r²SCAN+U+rVV10 predicts that RbCdVBr<sub>6</sub> (space group C2) has an electron DOS mass m<sub>de</sub> of 9.2 m0, a N<sub>C</sub> (300 K) of 7e+20 per cm³, a separation between the lowest conduction band and the next one of the same spin of 1.20 eV, a m<sub>h</sub>* of 17 m0, a m*<sub>DOS</sub>,h of 10 m0 and a VB effective density of states at room temperature of 8.3e+20 per cm³.